Computed values

dissociation of SiH<sub>2</sub>OC(CF<sub>3</sub>)(CHC(CF<sub>3</sub>)(O))* into hfac* and SiH<sub>2</sub>* on the Ir(211) surface, hfac: hexafluoroacetylacetonate / harmonic transition-state theory on RPBE//rev-vdW-DF2 / log10 of the backward rate constant in s⁻¹ (300 °C, per site at unit coverages) -0.7
reaction CH3OH* → CH3* + OH* on Rh(111) precovered with 1.9 acac per nm², 1.57 nm² cell, acac: acetylacetonate / optB88-vdW//rev-vdW-DF2 (remark: the same calculation in rev-vdW-DF2 missed its lab check on clean surfaces' barriers) / activation barrier from the adsorbed reactant 1.84 eV / reverse activation barrier from the separately adsorbed products 1.86 eV / energy of the transition state relative to the gas-phase reactant 0.80 eV
gas-phase reaction SnH2(OMe2) → SnH2 + Me2O / a collision-limit estimate on PBE0-D3(BJ) (remark: not checked against measurements) / log10 of an upper bound on the high-pressure rate constant in s⁻¹ (200 °C) 9.8 / log10 of an upper bound on the high-pressure rate constant in s⁻¹ (300 °C) 10.9 / log10 of an upper bound on the high-pressure rate constant in s⁻¹ (400 °C) 11.7
H<sub>2</sub>_ad → 2 H_ad on Mo(110) with a preadsorbed H layer of 10.7 atoms nm⁻², 1.12 nm² surface supercell / r2SCAN+rVV10//rev-vdW-DF2 (remark: the same calculation in rev-vdW-DF2 missed its lab check on clean surfaces' barriers; it may split as it lands; the top lies below the separated reactants or products) / activation barrier from the adsorbed reactant -0.04 eV
amorphous In-Ga-Zn oxide (In:Ga:Zn = 10:1:1), O atom (bonded to 4 In; 3.37 Å from the defect) at an O vacancy (charge +2; the missing O was bonded to 3 In; nearest metals In at 2.1 Å, In at 2.3 Å, In at 2.5 Å, In at 2.9 Å and In at 3.4 Å) / HSE06 on r2SCAN geometries (remark: such values missed their lab check; a learned potential made the glass; the sign means little, as η is near 1) / quadrupole coupling C_Q of ¹⁷O -2.41 MHz
gaseous MoOCl4, name: tetrachlorooxomolybdenum / B2GP-PLYP-D3(BJ)//ωB97X-D3(BJ) (remark: not checked against measurements) / vertical ionization energy 10.93 eV / adiabatic ionization energy 10.11 eV / vertical electron affinity 3.89 eV / adiabatic electron affinity 4.19 eV / anion vertical detachment energy 4.27 eV
the gas-phase reaction HfEt4 + H2S → HfEt3(SH) + C2H6 / transition-state theory on r2SCAN-D4//PBE0-D3(BJ) (remark: not checked against measurements; the barrier from the reactants' complex may be much higher) / log10 of the rate per molecule in s⁻¹ under 100 Pa of the co-reactant (200 °C) 1.7 / log10 of the rate per molecule in s⁻¹ under 100 Pa of the co-reactant (300 °C) 1.7 / log10 of the rate per molecule in s⁻¹ under 100 Pa of the co-reactant (400 °C) 1.8
quartz (silica) (P3<sub>2</sub>21, no. 154), P incorporated on the Si sublattice complexed with a vacant O site, charge +1, atom: P with 3 O at 1.55 to 1.56 Å and 1 Si at 2.42 Å, part of the defect / HSE06 ΔSCF on r2SCAN geometries (remark: such values missed their lab check, which had only other elements) / core-level P 2p binding-energy shift (relative to P on Si's site at charge +1) -1.25 eV
cubic W (tungsten) (Im-3m, no. 229), freestanding [100]-oriented nanowire, 1.7 nm in diameter,, temperature 300 K, axial current flow, 45 atoms in the 1D unit cell / RPBE on rescaled r2SCAN geometries (remark: not checked against measurements; the k-mesh may miscount a channel) / ballistic conductance (Fermi level shifted by -0.2 eV) 20.6 G₀ / ballistic conductance (Fermi level shifted by -0.1 eV) 22.6 G₀ / ballistic conductance (Fermi level shifted by +0.1 eV) 25.9 G₀ / ballistic conductance (Fermi level shifted by +0.2 eV) 25.6 G₀
gaseous SnCl2Br⁻, singlet, anion of: bromodichlorotin / ωB97X-D3(BJ) / Sn-Cl distance (center to ligand) 2.448 Å / Sn-Br distance 2.605 Å / smallest Br-Sn-Cl angle 96 degrees / largest Br-Sn-Cl angle 97 degrees / Cl-Sn-Cl angle 96 degrees
short-circuited Ta(110)/wurtzite AlN(0001)/Ta(110) capacitor, 8 cation planes thick, bcc Ta strained to fit the film, abrupt single-domain model, planes counted from the interface that the polarization points away from / r2SCAN+rVV10 (remark: not checked against measurements) / out-of-plane polar cation-anion offset in cation plane 7 0.60 Å / out-of-plane polar cation-anion offset in cation plane 8 0.63 Å
isolated neutral Ar–Ru diatomic system, lowest-energy state found, μ > 0 for Ru(δ+) polarity / scalar-relativistic r2SCAN / dipole moment (0.25 Å apart) -0.41 D / dipole moment (0.3 Å apart) -0.06 D / dipole moment (0.35 Å apart) -0.68 D / dipole moment (0.4 Å apart) -2.23 D / dipole moment (0.45 Å apart) 0.53 D / dipole moment (0.5 Å apart) 0.35 D
Ce-doped tetragonal Hf<sub>0.5</sub>Zr<sub>0.5</sub>O<sub>2</sub> (P42/nmc) with 25% of the cation sites substituted, fully relaxed, single Hf<sub>12</sub>Zr<sub>12</sub>Ce<sub>8</sub>O<sub>64</sub> SQS / DFT (PBEsol) (remark: the same calculation in r2SCAN+rVV10 missed its lab check) / energy relative to the polar Pca21 phase -3.4 meV per formula unit
pristine Ru(0001), reaction RuCp2 → C10H9Ru* + H* (by C-H scission; RuCp2 = bis(cyclopentadienyl)ruthenium) at a full inhibitor layer of (dimethylamino)trimethylsilane (bound by SiMe3(NMe2) → SiC5H14N* + ½ H2; 1.9 per nm²), 1.57 nm² periodic slab, gas held at 10 Pa / transition-state theory on r2SCAN+rVV10 (remark: not checked against measurements; an unconfirmed saddle; assumes that the H is carried off; the inhibitors move aside, over an unknown barrier; with estimated vibrations) / log10 of the net rate per site in s⁻¹, ignoring competing reactions (150 °C) 4.2 / log10 of the net rate per site in s⁻¹, ignoring competing reactions (250 °C) 4.2 / log10 of the net rate per site in s⁻¹, ignoring competing reactions (350 °C) 4.0
scission of Si<sub>3</sub>H<sub>8</sub>* into SiH<sub>3</sub>SiHSiH<sub>3</sub>* and H* on the (011) face of IrSi terminated by Si (axes b < a < c) / harmonic transition-state theory on optB88-vdW//rev-vdW-DF2 (remark: the same calculation in rev-vdW-DF2 missed its lab check on barriers; an adsorbate has partly split; it probably has a faster way to split; no saddle was found on the path) / log10 of the backward rate constant in s⁻¹ (300 °C, per site at unit coverages) -1.1
cubic NiAl (nickel monoaluminide) (Pm-3m, no. 221), Mn diffusion by exchange with a vacancy, substitutional on the Ni site, paired with V_Ni / r2SCAN meta-GGA (remark: this method missed its lab check; an upper bound) / activation energy of diffusion at a fixed vacancy concentration 2.78 eV
aqueous oxidation of the Si-Si bond of Si(SiH3)(OH)2-SiH3 (a cluster model of silicon) by peracetic acid with HF, nonconcerted oxidation, 3 additional explicit H₂O, 1 M preformed etchant complex / r2SCAN-D4/SMD//B3LYP-D4 (remark: this method missed its lab check; the change with temperature is unreliable) / log10 of the Eyring rate per bond in s⁻¹ (80 °C, 1 mol/L of preassociated etchant) 2.7
CH3 adsorbed on Si-terminated HfSi(210) (axes b < c < a) / detailed balance with unit sticking on rev-vdW-DF2 (remark: this method missed its lab check on binding energies) / log10 of the desorption rate constant in s⁻¹ (200 °C) -3.1 / log10 of the desorption rate constant in s⁻¹ (300 °C) 0.3 / log10 of the desorption rate constant in s⁻¹ (400 °C) 2.7
gas-phase reaction Nb(NMe2)5 + NH3 → Nb(NH2)(NMe2)4 + HNMe2 / transition-state theory on ωB97M(2)//PBE0-D3(BJ) (remark: not checked against measurements; the barrier from the reactants' complex may be much higher) / log10 of the rate per molecule in s⁻¹ under 100 Pa of the co-reactant (200 °C) -1.2 / log10 of the rate per molecule in s⁻¹ under 100 Pa of the co-reactant (300 °C) -0.7 / log10 of the rate per molecule in s⁻¹ under 100 Pa of the co-reactant (400 °C) -0.3
F occupying the oxygen site in a-InGaZnO<sub>4</sub>, oxygen position formerly bound to three zinc atoms at 1.92, 1.95 and 2.22 Å and one indium atom at 2.09 Å / DD-PBE0 (remark: a learned potential made the glass; not checked against measurements; one site in one model) / reaction energy of filling the O vacancy (negative if favourable) (from ½F2, charge 0 when empty and +1 when filled, Fermi level at the conduction band minimum) -4.09 eV / reaction energy of filling the O vacancy (negative if favourable) (from ½F2, charge +2 when empty and +1 when filled, Fermi level at the conduction band minimum) -5.31 eV
4H-SiC (P63mc), Fe on Si's site, 4H polytype, charge 0, spin 2, on the hexagonal site of Si, about Cs symmetry, nucleus: Si with 4 C at 1.86 to 1.89 Å, 3.09 Å from the atom with the most spin, the lower in isotropic coupling's size of 2 such / DD-PBE0 on HSE06 geometries / net spin on the atom (in its Voronoi cell) 0.023 electrons
NH<sub>2</sub>/NH-terminated amorphous Si<sub>3</sub>N<sub>4</sub> (4.3 NH<sub>2</sub>/nm², 4.3 NH/nm²), reaction NH2* + nPrCOOH → C4H7O2* + NH3 (nPrCOOH = butanoic acid), 1.16 nm² periodic slab, gas held at 10 Pa / transition-state theory on HSE06-D3(BJ)//r2SCAN+rVV10 (remark: r2SCAN+rVV10 missed its lab check on sticking probabilities; its edge-sharing tetrahedra may be unusually reactive; one patch of a glass that a learned potential made; the slab has a lower form) / Arrhenius activation energy of the reaction from the adsorbed state (250 °C) 1.05 eV / log10 of the rate constant of the reaction from the adsorbed state in s⁻¹ (250 °C) 3.0 / log10 of the reverse rate constant in s⁻¹ (250 °C) 5.5 / log10 of the reaction probability per collision (250 °C) -4.4
tetragonal GeSi<sub>3</sub> (P-4m2, no. 115), Li incorporated on the Ge sublattice, alloy with ordered site occupancies / DD-RSH-CAM / distance from the Li atom to its nearest neighbour, Si (charge -2) 2.34 Å / displacement of the Li atom from the lattice site (charge -2) 0.04 Å
clean TiN (100) facet, reaction Mo(cht)(CO)3 → C10H7MoO3* + H* (by C-H scission, with the H going to the surface's N; Mo(cht)(CO)3 = tricarbonyl(cycloheptatriene)molybdenum), 1.16 nm² surface unit cell / r2SCAN+rVV10 (remark: this method missed its lab check on barriers) / transition-state energy (relative to the separated reactants) -0.57 eV
amorphous indium zinc oxide with an atomic In:Zn ratio of 5:1, H atom (neighbours Zn at 1.71 Å (which has 3 O), In at 1.79 Å (3 O); nearest O at 2.80 and 3.07 Å) at an O vacancy holding one H (charge +1; as H on metal; the missing O was bonded to 1 In and 2 Zn; nearest metals In at 1.8 Å, Zn at 2.1 Å, Zn at 2.7 Å, In at 3.6 Å and In at 3.6 Å) / HSE06 on r2SCAN geometries (remark: such values missed their lab check, which had only other elements; a learned potential made the glass) / quadrupole coupling C_Q of ²H 0.081 MHz / field-gradient asymmetry η 0.14
gas-phase ion-pair formation e⁻ + AsCl2(OEt) → AsCl2⁻ + OEt⁺ (rearranged) + e⁻ / ωB97M-V//ωB97X-D3(BJ) (remark: not checked against measurements; a ground state's spin is unsure) / thermochemical threshold energy at 0 K 7.64 eV
reaction Ti(N(CH3)2)3(Cp)* + H* → Ti(N(CH3)2)3* + CpH* on Al-terminated Al3Ti(110) / rev-vdW-DF2 (remark: this method puts whole depositions too far uphill) / reaction energy (each species adsorbed separately) -0.77 eV
tetragonal RhHg<sub>2</sub> (P4/mmm, no. 123), geometry optimized at the r²SCAN level / LAK + Boltzmann transport with a constant mean free path (remark: not checked against measurements) / transverse orbital magnetoresistance Δρ/ρ (averaged over three axes, with field times mean free path at 100 T nm) 0.80 % / transverse orbital magnetoresistance Δρ/ρ (averaged over three axes, with field times mean free path at 1000 T nm) 22 % / longitudinal orbital magnetoresistance Δρ/ρ (averaged over three axes, with field times mean free path at 100 T nm) 0.22 % / longitudinal orbital magnetoresistance Δρ/ρ (averaged over three axes, with field times mean free path at 1000 T nm) 7.2 %
gas-phase electron–RhFCl collision process yielding the RhF⁺ fragment ion, a neutral Cl atom and 2 free electrons / ωB97M-V//ωB97X-D3(BJ) (remark: not checked against measurements) / thermochemical threshold energy at 0 K 12.59 eV
MgZn7Se8 (F-43m), Zr on Mg's site, an ordered alloy / DD-RSH-CAM / emission width at 300 K (hole capture at charge +1) 0.32 eV
zinc-blende indium phosphide (F-43m, no. 216), Ir incorporated on the In sublattice, net magnetization 2 μB (q = 0), 3 μB (q = -1) / DD-r2SCAN (remark: the spin is unsure; such values missed their lab check) / relaxation energy (charge 0, from the geometry of charge -1) 0.16 eV / Huang Rhys factor (charge 0, from the geometry of charge -1) 10 / effective phonon energy (charge 0, along the 0/-1 configuration coordinate) 14 meV / relaxation energy (charge -1, from the geometry of charge 0) 0.17 eV / Huang Rhys factor (charge -1, from the geometry of charge 0) 10 / effective phonon energy (charge -1, along the 0/-1 configuration coordinate) 15 meV
gas-phase reaction Mn(MeCp)(CO)3 + HF → MnF(CO)3 + MeCpH / PBE0-D3(BJ) / magnitude of the transition state's imaginary frequency 780 cm-1 / F-H distance in the transition state (breaking bond) 1.231 Å / Mn-C distance in the transition state (breaking bond) 3.031 Å / C-H distance in the transition state (forming bond) 1.292 Å / Mn-F distance in the transition state (forming bond) 1.996 Å